DFT results

We ran r2SCAN-D4/SMD//B3LYP-D4 on the cleavage of the Si–N bond by H3PO4 in water for the Si(NH2)3-NHBH2 cluster model of SiBN (with 3 extra explicit water molecules and 1 M etchant, via an associative route) (remark: this method missed its lab check) and found that its G(reactant complex) − G(separated reactants) at 25 °C is -18.3 kJ/mol, its G(TS1) − G(separated reactants) for Si–O bond formation with H transfer at 25 °C is 14.6 kJ/mol, its G_rel of the 1st intermediate (adduct, T = 25 °C, referenced to separated reactants) is -80.2 kJ/mol, its ΔG‡(TS2, H transfer) measured from the separated reactants at 25 °C is 8.7 kJ/mol, its G(INT2, adduct) − G(separated reactants) at 25 °C is 11.4 kJ/mol and its TS3 free energy vs. free reactants (Si-N bond rupture, 25 °C) is 15.0 kJ/mol.
When aqueous-phase Si–O bond cleavage by H2O, aided by H3PO4, in the SiO_xN_y model cluster Si(NH2)2(OH)-OSiH3 (with 3 extra explicit water molecules and 1 M etchant, via an associative route) is calculated with ωB97M-V/SMD//B3LYP-D4 (remark: this method missed its lab check), the G(reactant complex) − G(separated reactants) at 25 °C is -3.2 kJ/mol, the G_rel of the 1st intermediate (adduct, T = 25 °C, referenced to separated reactants) is -33.2 kJ/mol, the ΔG‡(TS2, H transfer) measured from the separated reactants at 25 °C is -12.1 kJ/mol, the G(INT2, adduct) − G(separated reactants) at 25 °C is -59.1 kJ/mol, the free energy of the Si–O bond-forming transition state TS3 relative to the isolated reactants at 25 °C is -26.0 kJ/mol and the relative free energy ΔG of the adduct INT3 at 25 °C with the separated reactants as reference is -49.9 kJ/mol.
We ran PBE0-D3(BJ)/SMD//B3LYP-D4 on the aqueous cleavage of the Si-O bond of Si(OH)2-O in the ring Si(OH)2O(Si(OH)2O)3 (a cluster model of SiO2) by water (3 further explicit waters, in pure water, associative path) (remark: this method missed its lab check) and found that its G(reactant complex) − G(separated reactants) at 25 °C is -16.6 kJ/mol, its Gibbs energy of activation Δ‡G for TS1 measured from the isolated reactants (formation of the Si-O bond, 25 °C) is 42.4 kJ/mol, its G_rel of the 1st intermediate (adduct, T = 25 °C, referenced to separated reactants) is 36.3 kJ/mol, its G(INT2, adduct) − G(separated reactants) at 25 °C is 63.8 kJ/mol, its free energy of the H-transfer transition state TS3 relative to the isolated reactants at 25 °C is 70.3 kJ/mol and its relative free energy ΔG of the adduct INT3 at 25 °C with the separated reactants as reference is 64.5 kJ/mol.
When the aqueous cleavage of the Si-N bond of Si(OH)3-NHSiH3 (a cluster model of silicon nitride) by HF with H3PO4 (3 further explicit waters, etchant at 1 mol/L, its parts already together, associative path) is calculated with r2SCAN-D4/SMD//B3LYP-D4 (remark: this method missed its lab check), the G(reactant complex) − G(separated reactants) at 25 °C is 17.0 kJ/mol, the Gibbs energy of activation Δ‡G for TS1 measured from the isolated reactants (formation of the Si-F bond, 25 °C) is 34.6 kJ/mol, the Gibbs free energy of the intermediate (adduct) relative to the separated reactants at 25 °C is -14.0 kJ/mol and the ΔG(separated reactants → product complex) at 25 °C is -58.8 kJ/mol.
We ran ωB97M-V/C-PCM//B3LYP-D4 on Hf–O bond cleavage in Hf(OH)3-OHf(OH)3 (a cluster model of HfO2) by H2PO4⁻ in aqueous solution (3 additional explicit waters, etchant concentration 1 mol/L, via initial coordination of the entering group to the metal) (remark: this method missed its lab check; includes the metal's uptake of water; the metal may hold too few waters; forms with a further bridge, which can be much lower, were left out) and found that its G(reactant complex) − G(separated reactants) at 25 °C is -79.8 kJ/mol, its ΔG of the first intermediate (bond unbroken, new non-aqua ligand on the metal) vs. separated reactants at 25 °C is -115.5 kJ/mol, its relative Gibbs energy ΔG of INT2 (bond uncleaved, incoming non-water group bound to the metal, 25 °C, separated reactants as zero) is -175.3 kJ/mol, its G_rel of the 3rd TS (2 H transfers, T = 25 °C, separated reactants as reference) is -103.4 kJ/mol, its Gibbs free energy of the third intermediate (bond intact, new non-water ligand on the metal) relative to the separated reactants at 25 °C is -141.5 kJ/mol and its relative Gibbs energy of TS4 (Hf-O bond breaking, 25 °C, separated reactants set to zero) is -74.6 kJ/mol.
We ran r2SCAN-D4/SMD//B3LYP-D4 on the aqueous cleavage of the Si-H bond of SiH-H on an edge of a ten-atom cage cut from silicon and capped with H, as on a (100) face (a cluster model of silicon) by water (pure water, 3 explicit water molecules added, direct reaction, no adduct formed) (remark: this method missed its lab check) and found that its G(reactant complex) − G(separated reactants) at 25 °C is 20.7 kJ/mol, its ΔG‡ vs. separated reactants (Si–O formation, Si–H cleavage, 4 H transfers, 25 °C) is 110.3 kJ/mol and its ΔG(separated reactants → product complex) at 25 °C is -35.9 kJ/mol.
We ran ωB97M-V/C-PCM//B3LYP-D4 on the aqueous cleavage of the Ge-Cl bond of Ge(OH)3-Cl by HF (3 further explicit waters, etchant at 1 mol/L, associative path) (remark: this method missed its lab check) and found that its G(reactant complex) − G(separated reactants) at 25 °C is 19.3 kJ/mol, its G(TS1) − G(separated reactants) for Ge–F bond formation with H transfer at 25 °C is 35.6 kJ/mol, its G_rel of the 1st intermediate (adduct, T = 25 °C, referenced to separated reactants) is 10.6 kJ/mol, its ΔG‡(TS2, H transfer) measured from the separated reactants at 25 °C is 7.9 kJ/mol, its G(INT2, adduct) − G(separated reactants) at 25 °C is 1.4 kJ/mol and its ΔG(separated reactants → product complex) at 25 °C is 20.8 kJ/mol.
When the aqueous cleavage of the Ge-O bond of Ge(OH)2F-OGe(OH)3 (a cluster model of GeO2) by HF2⁻ (3 further explicit waters, etchant at 1 mol/L, associative path) is calculated with PBE0-D3(BJ)/SMD//B3LYP-D4 (remark: this method missed its lab check), the G(reactant complex) − G(separated reactants) at 25 °C is 1.7 kJ/mol, the G(TS1) − G(separated reactants) for Ge–F bond formation with H transfer at 25 °C is 11.4 kJ/mol, the G_rel of the 1st intermediate (adduct, T = 25 °C, referenced to separated reactants) is -21.7 kJ/mol, the Gibbs free energy of TS2 (Ge–F bond formation with H transfer) relative to the separated reactants at 25 °C is 17.4 kJ/mol, the G(INT2, adduct) − G(separated reactants) at 25 °C is -1.6 kJ/mol and the relative free energy ΔG of the adduct INT3 at 25 °C with the separated reactants as reference is -2.9 kJ/mol.
We ran ωB97M-V/C-PCM//B3LYP-D4 on the aqueous cleavage of the In-O bond of In(OH)2(H2O)-OSi(OH)3 (a cluster model of a silicate of In) by OH⁻ (3 further explicit waters, etchant at 1 mol/L, hydrolysis) (remark: this method missed its lab check; includes the metal's uptake of water; the metal may hold too few waters; forms with a further bridge, which can be much lower, were left out) and found that its G(reactant complex) − G(separated reactants) at 25 °C is -82.3 kJ/mol, its Gibbs free energy of activation for In–O bond cleavage at 25 °C relative to the separated reactants is -57.1 kJ/mol and its ΔG(separated reactants → product complex) at 25 °C is -58.6 kJ/mol.
When the aqueous cleavage of the Si-O bond of Si(CH3)3-OSi(OH)3 (a cluster model of a silylated oxide or low-k film) by H2O2 (keeping its O-O bond) (with 3 extra explicit water molecules and 1 M etchant, via an associative route) is calculated with PBE0-D3(BJ)/SMD//B3LYP-D4 (remark: this method missed its lab check), the G(reactant complex) − G(separated reactants) at 25 °C is 13.9 kJ/mol, the Gibbs free energy of the intermediate (adduct) relative to the separated reactants at 25 °C is 138.1 kJ/mol and the ΔG(separated reactants → product complex) at 25 °C is 34.4 kJ/mol.
When the aqueous cleavage of the Si-O bond of SiF3-OAs(OH)2 (a cluster model of arsenic-doped oxide) by acid hydrolysis with H3O⁺ (with 3 extra explicit water molecules and 1 M etchant, via an associative route) is calculated with r2SCAN-D4/SMD//B3LYP-D4 (remark: this method missed its lab check; probably too high, as the hydronium must stay beside the bond), the G(reactant complex) − G(separated reactants) at 25 °C is 30.8 kJ/mol, the Gibbs energy of activation Δ‡G for TS1 measured from the isolated reactants (formation of the Si-O bond, 25 °C) is 41.4 kJ/mol, the G_rel of the 1st intermediate (adduct, T = 25 °C, referenced to separated reactants) is 33.9 kJ/mol, the ΔG‡(TS2, H transfer) measured from the separated reactants at 25 °C is 45.3 kJ/mol, the G(INT2, adduct) − G(separated reactants) at 25 °C is 44.7 kJ/mol and the relative free energy ΔG of the adduct INT3 at 25 °C with the separated reactants as reference is 38.0 kJ/mol.
We ran r2SCAN-D4/SMD//B3LYP-D4 on the oxidation by aqueous Cl2 of the Si–Si bond in silicon modeled as a Si(OH)3–SiH3 cluster (3 additional explicit water molecules, 1 M etchant, single-step oxidation) (remark: this method missed its lab check) and found that its G(reactant complex) − G(separated reactants) at 25 °C is 20.1 kJ/mol, its Gibbs energy of the transition state relative to the separated reactants (2 Si-Cl bonds form, Si-Si breaks and Cl-Cl breaks, 25 °C) is 44.2 kJ/mol and its ΔG(separated reactants → product complex) at 25 °C is -400.8 kJ/mol.